{"compound": "NbZrCN", "space_group": "P4/mmm", "system": "ε_[100] = -1%, uniaxial", "method": "r2SCAN meta-GGA", "DOS at EF [states/eV per atom]": 0.342, "average band velocity magnitude at EF [10⁵ m/s]": 8.140}
{"compound": "Al₃P₅N₈", "space_group": "Pmm2", "method": "DFT-LDA", "average volume per atom [Å^3/atom]": 11.3}
{"compound": "TaNbGe2", "space_group": "R-3m", "method": "DFT (PBE)", "ab-plane ρ × λ [10⁻¹⁶ Ω m²]": 10.55, "ρλ along the c-axis [10⁻¹⁶ Ω m²]": 13.03}
{"compound": "GdLiAl3", "space_group": "I4mm", "method": "PW91", "net spin moment [μB per atom]": 1.41}
{"compound": "ordered Sn₀.₅Si₀.₅O₂", "space_group": "P6₃mc", "method": "MACE-MPA-0 (machine-learned potential)", "average volume per atom [Å^3/atom]": 22.9}
{"compound": "HfNbMo2", "space_group": "P2/m", "method": "DFT (PBEsol)", "remark": "without LO-TO splitting", "highest-frequency Γ mode without LO–TO splitting [cm-1]": 230}
{"compound": "W₅Ge₃", "space_group": "P6₃/mcm", "method": "PET-OMat-S (machine-learned potential)", "remark": "without LO-TO splitting", "highest-frequency Γ mode without LO–TO splitting [cm-1]": 301}
{"compound": "Cd2AsCl", "space_group": "P-6m2", "method": "PET-OMat-S (machine-learned potential)", "lowest Γ-point phonon frequency excluding acoustic modes (imaginary reported as negative) [cm-1]": -35.19}